First-principles data

[DFT-r2SCAN] Ti (R-3m): cell length a = 2.926 Å, lattice parameter c = 21.07 Å, density = 4.577 g cm⁻³, ⟨dNN⟩ = 2.875 Å; vs experimental value: Ti (phase not stated): density = 4.51 g/cm³ (100 K)
[DFT-r2SCAN] Ag (Im-3m), at 2 GPa: cell length a = 3.245 Å, density = 10.48 g cm⁻³, ⟨dNN⟩ = 2.810 Å, average distance from the Ag site to its 8 nearest neighbors = 2.810 Å; vs experimental value: Ag (Fm-3m) at ambient pressure: density = 10524 kg/m³ (298 K, 99.9% Ag)
[mBEEF] BiInAg₂I₆ (R3, rhombohedral): orientationally averaged effective hole mass (harmonic average) = 0.365 m_e
[DFT-r2SCAN] MgHgCdTe₃ (I4mm, tetragonal), under 1 GPa: cell volume per atom = 27.3 Å3/atom